Simulation summary

We ran PET-OMAD-S (machine-learned potential) on AuCu2Y3 (P-3m1) and found that its cell volume per atom is 20.9 Å^3/atom.